bismuth chloride (space group Cmcm) by r²SCAN+rVV10 => largest principal effective mass of holes 2.59 mₑ, energy separation to the next band at the valence band maximum 0.06 eV, minimum CB to CB+1 separation ΔE_min around the CBM 0.92 eV, smallest energy separation to the next band among states near the valence band maximum 0.00 eV
LiTl₂InCl₆ (space group Fm-3m) by r²SCAN+rVV10 => largest principal effective mass of holes 1.73 mₑ, energy separation to the next band at the valence band maximum 0.10 eV, minimum CB to CB+1 separation ΔE_min around the CBM 3.02 eV, smallest energy separation to the next band among states near the valence band maximum 0.00 eV
TlSbF8 (space group P-1) by r²SCAN (remark: or more) => largest principal effective mass of holes 50 mₑ
BiInF₈ (space group P6₂22) by r²SCAN+rVV10 (remark: or more) => largest principal effective mass of holes 50 mₑ
Ca₂CdBr₆ (space group R-3) by r²SCAN => largest principal effective mass of holes 5.21 mₑ, energy separation to the next band at the valence band maximum 0.21 eV, minimum CB to CB+1 separation ΔE_min around the CBM 1.95 eV, smallest energy separation to the next band among states near the valence band maximum 0.09 eV, absolute CBM offset between spin channels 0.00 eV, splitting between the spin-up and spin-down valence band maxima 0.00 eV
TlAlF6 (space group P21/c) by r²SCAN+rVV10 => largest principal effective mass of holes 4.36 mₑ, energy separation to the next band at the valence band maximum 0.00 eV, minimum CB to CB+1 separation ΔE_min around the CBM 1.09 eV, smallest energy separation to the next band among states near the valence band maximum 0.00 eV
LiSbClF₅ (space group P1) by r²SCAN+rVV10 (remark: or more) => largest principal effective mass of holes 50 mₑ
calcite-type gallium borate (space group R-3c) by r²SCAN+rVV10 => largest principal effective mass of holes 3.19 mₑ, energy separation to the next band at the valence band maximum 0.00 eV, minimum CB to CB+1 separation ΔE_min around the CBM 2.07 eV, smallest energy separation to the next band among states near the valence band maximum 0.00 eV
LaTiSbO₆ (space group P312) by r²SCAN+rVV10 => largest principal effective mass of holes 12.32 mₑ, energy separation to the next band at the valence band maximum 0.30 eV, minimum CB to CB+1 separation ΔE_min around the CBM 0.69 eV, smallest energy separation to the next band among states near the valence band maximum 0.00 eV
K₂SiCl₆ (space group Fm-3m) by r²SCAN+rVV10 => largest principal effective mass of holes 1.82 mₑ, energy separation to the next band at the valence band maximum 0.00 eV, minimum CB to CB+1 separation ΔE_min around the CBM 3.03 eV, smallest energy separation to the next band among states near the valence band maximum 0.00 eV
InZrF₇ (space group P2₁) by r²SCAN+rVV10 (remark: or more) => largest principal effective mass of holes 50 mₑ
MgSnO3 (space group R3c) by r²SCAN+rVV10 => largest principal effective mass of holes 3.03 mₑ, energy separation to the next band at the valence band maximum 0.19 eV, minimum CB to CB+1 separation ΔE_min around the CBM 3.81 eV, smallest energy separation to the next band among states near the valence band maximum 0.00 eV
TlSn₂F₅ (space group P2₁/m) by r²SCAN => largest principal effective mass of holes 6.26 mₑ, energy separation to the next band at the valence band maximum 0.78 eV, minimum CB to CB+1 separation ΔE_min around the CBM 0.00 eV, smallest energy separation to the next band among states near the valence band maximum 0.50 eV, absolute CBM offset between spin channels 0.00 eV, splitting between the spin-up and spin-down valence band maxima 0.00 eV
CsInSiO₄ (space group Imm2) by r²SCAN+rVV10 => largest principal effective mass of holes 21.04 mₑ, energy separation to the next band at the valence band maximum 0.16 eV, minimum CB to CB+1 separation ΔE_min around the CBM 2.31 eV, smallest energy separation to the next band among states near the valence band maximum 0.06 eV, absolute CBM offset between spin channels 0.00 eV, splitting between the spin-up and spin-down valence band maxima 0.00 eV
TlGaF₆ (space group R-3) by r²SCAN+rVV10 => largest principal effective mass of holes 4.70 mₑ, energy separation to the next band at the valence band maximum 0.10 eV, minimum CB to CB+1 separation ΔE_min around the CBM 5.00 eV, smallest energy separation to the next band among states near the valence band maximum 0.04 eV
ZrSnO₄ (space group P2/c) by r²SCAN+rVV10 => largest principal effective mass of holes 3.87 mₑ, energy separation to the next band at the valence band maximum 0.22 eV, minimum CB to CB+1 separation ΔE_min around the CBM 0.32 eV, smallest energy separation to the next band among states near the valence band maximum 0.00 eV
indium oxychloride (space group Pmmn) by r²SCAN => largest principal effective mass of holes 25.82 mₑ, energy separation to the next band at the valence band maximum 0.00 eV, minimum CB to CB+1 separation ΔE_min around the CBM 2.50 eV, smallest energy separation to the next band among states near the valence band maximum 0.00 eV
TlBeF5 (space group I-4) by r²SCAN+rVV10 => largest principal effective mass of holes 41.73 mₑ, energy separation to the next band at the valence band maximum 0.32 eV, minimum CB to CB+1 separation ΔE_min around the CBM 5.00 eV, smallest energy separation to the next band among states near the valence band maximum 0.19 eV
BeInF5 (space group Pnma) by r²SCAN+rVV10 => largest principal effective mass of holes 10.64 mₑ, energy separation to the next band at the valence band maximum 0.04 eV, minimum CB to CB+1 separation ΔE_min around the CBM 1.25 eV, smallest energy separation to the next band among states near the valence band maximum 0.00 eV, absolute CBM offset between spin channels 0.00 eV, splitting between the spin-up and spin-down valence band maxima 0.00 eV
InBr₂F (space group C2/m) by r²SCAN+rVV10 => largest principal effective mass of holes 8.54 mₑ, energy separation to the next band at the valence band maximum 0.51 eV, minimum CB to CB+1 separation ΔE_min around the CBM 0.95 eV, smallest energy separation to the next band among states near the valence band maximum 0.06 eV
thallium hexafluoroantimonate (space group R-3) by r²SCAN => largest principal effective mass of holes 7.01 mₑ, energy separation to the next band at the valence band maximum 1.52 eV, minimum CB to CB+1 separation ΔE_min around the CBM 2.79 eV, smallest energy separation to the next band among states near the valence band maximum 1.40 eV
MgGa₂GeO₆ (space group R3) by r²SCAN+rVV10 => largest principal effective mass of holes 2.83 mₑ, energy separation to the next band at the valence band maximum 0.24 eV, minimum CB to CB+1 separation ΔE_min around the CBM 3.73 eV, smallest energy separation to the next band among states near the valence band maximum 0.06 eV
Rb₂TiCl₄F₂ (space group C2/m) by r²SCAN+rVV10 => largest principal effective mass of holes 19.94 mₑ, energy separation to the next band at the valence band maximum 0.41 eV, minimum CB to CB+1 separation ΔE_min around the CBM 0.56 eV, smallest energy separation to the next band among states near the valence band maximum 0.30 eV
PbThSi₂O₈ (space group I-4m2) by r²SCAN+rVV10 => largest principal effective mass of holes 2.88 mₑ, energy separation to the next band at the valence band maximum 0.34 eV, minimum CB to CB+1 separation ΔE_min around the CBM 5.00 eV, smallest energy separation to the next band among states near the valence band maximum 0.03 eV